RPBE-D3//r2SCAN+rVV10 gives hexane adsorbed on hydroxylated α-Al2O3(0001), with 15.3 bridging OH per nm² (coverage 0.73 per nm², intact) (remark: not checked against measurements) an adsorption energy (negative if bound) of -0.66 eV.
RPBE on rescaled r2SCAN geometries gives a freestanding NW (wire axis ∥ [110], D = 0.44 nm) of rhodium silicide (P2_13, #198) (8 atoms per repeat, as Rh4Si4, 300 K, current along the wire) (remark: not checked against measurements; partly reconstructed from the ideal cut) a ballistic conductance of 1.31 G₀, a ballistic conductance per cross-sectional area of 0.639 ×10¹⁵ S/m², a ratio to the bulk's ballistic conductance per area of 6.15 and a ratio to the bulk's conductivity (at the same constant relaxation time) of 8.62.
r2SCAN+rVV10 gives a single Al adatom at a square-microfacet (A-type) step on the Cu(111) surface an energy at the step's foot relative to the terrace of -0.845 eV.
LAK on r2SCAN geometries gives a Zn atom (bonded to 4 O; 3.65 Å from the defect) at interstitial H (charge +1; as a hydroxyl; nearest metals Zn at 2.5 Å, In at 2.7 Å, In at 2.8 Å, In at 3.2 Å and In at 3.2 Å) in In-Ga-Zn oxide (amorphous, 2:1:1 metal atomic ratio) (remark: such values missed their lab check; a learned potential made the glass; the sign means little, as η is near 1) a quadrupole coupling C_Q of ⁶⁷Zn of -26.2 MHz.
r2SCAN+rVV10 gives Pca2₁ HfO2 with La on 6.25% and Ta on 6.25% of the cation sites (stress-free, one quasi-random Hf28La2Ta2O64 cell, uniform polarization reversal with oxygen crossing the cation planes, through Pbcm) a volume per cation site (at the transition state) of 33.05 Å³ and a calculated band gap (at the transition state) of 4.12 eV.
TASK gives interstitial H near the interface of amorphous HfO2 on amorphous InGaZnO4 (1.9 Å into the amorphous InGaZnO4 from interface 1, bonded to 1 O at charge +1, bonded to 1 O at charge -1) (remark: one site in one model; a metastable level in HSE06; the glass itself may hold the carrier; the H stays a proton, with its electrons on the stack's own atoms; a charge may be bound only by the small cell; the same calculation in HSE06 missed its lab check) a transition level above valence band of amorphous InGaZnO4 (0/-1) of 2.46 eV.
TASK on r2SCAN+rVV10 geometries predicts that a shorted capacitor of wurtzite Al0.67Sc0.33N (0001) between Ti-ended TiN(111) electrodes (8 cation planes thick, ordered alloy with zigzag chains of the rarer cation, rock-salt TiN strained to fit the film, abrupt single-domain model) (remark: the same calculation in HSE06 missed its lab check; the electrode is strained by up to 5.6%) has an electron barrier (interface that the polarization points away from) of 0.99 eV, an electron barrier (interface that the polarization points toward) of 2.12 eV, a hole barrier (interface that the polarization points away from) of 3.06 eV and a hole barrier (interface that the polarization points toward) of 1.93 eV.
RPBE//rev-vdW-DF2 predicts that the reaction Al(CH3CH(CH2)CH3)3* + Ni(tmeda)Cl2* → Al(CH3CH(CH2)CH3)3Cl* + Ni(tmeda)Cl* on Al/Ni-terminated NiAl(110) (tmeda: tetramethylethylenediamine) (remark: only an estimate, as no saddle converged) has an activation barrier from the separately adsorbed reactants of 1.06 eV.